Mn₃SbTe₃ (space group P6₃/m) was studied in r2SCAN+rVV10 (remark: without LO-TO splitting), where its top zone-centre optical mode equals 210 cm^-1.

Within r2SCAN, Hf₃SiO₈ (space group P4̄3m) (evaluated at temperature T = 300 K) is found to have a cutoff frequency for 50% of the phonon heat transport of 73 cm^-1 and a cutoff frequency for 90% of the phonon heat transport of 305 cm^-1.